Compound  Symmetry  Functional  Average DOS within approximately ±0.4 eV of the Fermi level [states/eV per atom]
Sc6Te3SeS2  C2/m  DFT (PBEsol)  0.472